PBE0-D3(BJ)/SMD//B3LYP-D4 predicts that the aqueous cleavage of the Si-O bond of SiF-O at a corner of the cube Si8O12, whose other corners bear H (a cluster model of SiO2) by acid hydrolysis with H3O⁺ (microsolvated by 3 extra waters, 1 mol/L etchant, associative route) (remark: this method missed its lab check; probably too high, as the hydronium must stay beside the bond) has a Gibbs free energy of the reactant complex relative to the separated reactants at 25 °C of 38.2 kJ/mol, a free energy of the Si–O bond-forming transition state TS1 relative to the isolated reactants at 25 °C of 106.2 kJ/mol, a G_rel of the intermediate (adduct, 25 °C, separated reactants as reference) of 100.8 kJ/mol, a free energy at 25 °C of the transition state TS2 for Si–O cleavage with 2-fold H transfer relative to the reactants at infinite separation of 106.6 kJ/mol and a Gibbs free energy of the product complex relative to the separated reactants at 25 °C of 40.5 kJ/mol. ωB97M-V/SMD//B3LYP-D4 predicts that the aqueous oxidation of the Si-Si bond of SiH(OH)-SiH2 in the ring SiH(OH)(SiH2)5 (a cluster model of amorphous silicon) by HO2⁻ (stepwise oxidation mechanism, 3 additional explicit waters, etchant concentration 1 mol/L) (remark: this method missed its lab check) has a Gibbs free energy of the reactant complex relative to the separated reactants at 25 °C of -11.5 kJ/mol, a free energy of the Si–O bond-forming transition state TS1 relative to the isolated reactants at 25 °C of 19.5 kJ/mol, a G_rel of the intermediate (adduct, 25 °C, separated reactants as reference) of -2.3 kJ/mol, a ΔG‡ of TS2 for Si–O formation with Si–Si cleavage, O–O cleavage and H transfer at 25 °C, measured from the separated reactants of 16.3 kJ/mol and a Gibbs free energy of the product complex relative to the separated reactants at 25 °C of -529.7 kJ/mol. GGA-PBEsol predicts that cubic S1 Zn1 (F-43m, No. 216) (tensile loading in the [100] direction, uniaxial stress state) has a true axial stress σt under 30% tensile strain of 23.2 GPa. r²SCAN gives cubic Cl1 Na1 (Fm-3m, No. 225) (under (001)[110] shear, all other stress components relaxed) a shear-induced dilatation at 21% shear strain of -0.3 %, a shear-induced dilatation at 24.5% shear strain of -0.3 %, a shear-induced dilatation at 28% shear strain of -0.3 %, a shear-induced dilatation at 31.5% shear strain of -0.3 % and a shear-induced dilatation at 35% shear strain of -0.2 %. PW6B95-D3(BJ)//ωB97X-D3(BJ) predicts that the reactant complex (RC) for the insertion reaction SiHCl3 + GeH2 → GeH3SiCl3 in the gas phase (S = 0) (remark: not checked against measurements) has a H(298 K) − ΣH(free reactants, 298 K) of -31.5 kJ/mol. r²SCAN+rVV10 gives beryllium and titanium co-doped zinc blende AlN, 4.17 at.% Be and 4.17 at.% Ti on the cation sublattice (stress-free, Al44Be2Ti2N48 SQS supercell, one configuration) an ECN of N of 4.0 and an average bond distance of N to its bonded neighbors of 1.888 Å. r²SCAN gives vanadium substituting for tantalum in tetragonal N2 Ta1 Ti1 (I4_1/amd, No. 141) (ordered alloy) (remark: not checked against measurements) a solution energy of V relative to bulk V and bulk Ta of -0.65 eV. HISS + one-dimensional multiphonon theory with HSE06 coupling gives Li on Ga's site next to a vacancy of O in beta-Ga2O3 (C2/m) (on the Ga site with 4 O neighbours at a mean 1.84 Å and the O site with 3 Ga neighbours at a mean 1.91 Å, net spin 2 μB at charge +2 and 1 μB at charge +1) (remark: the host also self-traps holes; the repulsion is overstated; such values missed their lab check badly, and real capture can be far faster) a direct multiphonon hole capture cross-section at 300 K, charge state +1 of 6.6e-20 cm². ωB97X-D3(BJ) predicts that the entrance-channel complex of the gas-phase Ti(NH2)3I + NH3 → Ti(NH2)4 + HI protolysis (S = 0) has a separation of the hydrogen and iodine atoms between which the reaction forms a bond of 3.11 Å and a H-I MBO (bond formed on reaction) of 0.00. r²SCAN-D4/SMD//B3LYP-D4 gives the oxidation of the Ge–Ge bond in the germanium cluster model GeH(OH)2–GeH3 by ClO⁻ in aqueous solution (stepwise oxidation mechanism, 3 additional explicit waters, etchant concentration 1 mol/L) (remark: this method missed its lab check; no saddle was found, so a constrained structure stands in for it; in ωB97M-V/SMD it lies below a neighboring minimum, so is no barrier from that side) a free energy of the Ge–O bond-forming transition state TS1 relative to the isolated reactants at 25 °C of 31.2 kJ/mol. rev-vdW-DF2 predicts that a single Mn adatom on bare cubic TaN(100), distorted (remark: the same calculation in r2SCAN+rVV10 missed its lab check on metal adatoms; a soft, vacancy-free slab, unlike the real crystal) has an energy of adsorption from the free atom (negative for stable adsorption) of -2.183 eV. optB88-vdW//rev-vdW-DF2 gives NbF5 adsorbed on Si-terminated NbSi2(10-12) precovered with 7.8 Cl per nm² (slab area 1.53 × 10⁻¹⁴ cm² per cell) (remark: the same calculation in rev-vdW-DF2 missed its lab check on clean surfaces; the surface itself rearranges; the layer rearranges into a lower form than its reference; the layer has a lower arrangement that the search missed) a surface binding energy of the adsorbate, Eb (negative if bound) of -0.64 eV.